ordered W₀.₄Mo₀.₆S₁.₈Se₀.₂, isolated sheet | optPBE-vdW (remark: doubtful) | electron affinity: 4.15 eV
AgBi2S3F in P21/m, (010) surface, 3.9 Å film | r²SCAN | electron affinity: 3.68 eV
Zn₂PAt(110) surface in I4̄2d, No. 122, 8.5-Å-thick slab | HSE06 | electron affinity: 3.34 eV
SrH₄N₂(110) surface in I4₁/amd, No. 141, 5.8-Å-thick slab | LDA | electron affinity: 1.70 eV